Computed values

compound & space group & system & theory & remark & result \\
\hline
tetragonal AuNi2MgN & P4/mmm & - & mBEEF & - & DOS near EF (about ±0.4 eV) 0.556 states/eV per atom \\
Ta4IrRuAl6 & P-3m1 & - & HSE & - & DOS near EF (about ±0.4 eV) 0.424 states/eV per atom \\
tetragonal Ga6ZnHf & P4/mmm & neutral vacant Hf site, 32-atom cell & HSE & - & DOS near EF (about ±0.4 eV) 0.335 states/eV per atom \\
monoclinic Al8CuMoTa & Cm & neutral Cu-on-Al antisite (next to 7 Al, 3 Cu and 2 Mo), 33-atom cell & r²SCAN & doubtful: the average over energy may be far from the value at the Fermi level itself, and can even change the other way & DOS near EF (about ±0.4 eV) 0.247 states/eV per atom \\
orthorhombic GaIn2BSb4 & Pmm2 & substitutional Pb impurity at the In site, 1 in 8 & r²SCAN+SOC & - & DOS near EF (about ±0.4 eV) 0.166 states/eV per atom \\
monoclinic Al4Mo & Cm & substitutional Ag impurity at the Mo site (11-fold site), 1 in 6 & GGA-PBEsol & - & DOS near EF (about ±0.4 eV) 0.264 states/eV per atom \\
trigonal Pt3SeS3Te2 & P3m1 & neutral vacant Te site (site 2 of 2), 36-atom cell & rVV10 & - & DOS near EF (about ±0.4 eV) 0.369 states/eV per atom \\
orthorhombic Al2PtRh & Cmmm & neutral vacant Rh site, 32-atom cell & GGA-PBEsol & - & DOS near EF (about ±0.4 eV) 0.327 states/eV per atom \\
tetragonal GaZn2Ir4Ti & P4/mmm & neutral vacant Ti site, 32-atom cell & GGA-PBEsol & - & DOS near EF (about ±0.4 eV) 0.392 states/eV per atom \\
Ti2TaMo6 & C2/m & neutral Mo vacancy (14-fold site), 27-atom cell & HSE & - & DOS near EF (about ±0.4 eV) 0.755 states/eV per atom \\
B2 RuTi & Pm-3m & substitutional Sr impurity at the Ti site, 1 in 16 & GGA-PBEsol & - & DOS near EF (about ±0.4 eV) 0.331 states/eV per atom \\
orthorhombic Rh4RuV3 & Amm2 & neutral vacant Ru site, 32-atom cell & v2-sregTM & - & DOS near EF (about ±0.4 eV) 1.000 states/eV per atom; spin polarization near the Fermi level 3.69 %; net spin magnetic moment per cell 4.197 Bohr magnetons; largest local spin magnetic moment μ_spin 0.591 Bohr magnetons \\
monoclinic Ni4Mg3P4 & C2/m & - & r²SCAN & - & DOS near EF (about ±0.4 eV) 0.398 states/eV per atom \\
orthorhombic Al6Mn & - & substitutional Re impurity at the Mn site, 1 in 4 & r²SCAN+rVV10 & - & DOS near EF (about ±0.4 eV) 0.294 states/eV per atom \\
tetragonal Mg2CaBa3 & P4/mmm & neutral vacant Ca site, 24-atom cell & vdW-DF-C09 & - & DOS near EF (about ±0.4 eV) 1.048 states/eV per atom \\
tetragonal Hf5Te4 & I4/m & substitutional Br impurity at the Te site, 1 in 12 & HSE & - & DOS near EF (about ±0.4 eV) 0.442 states/eV per atom \\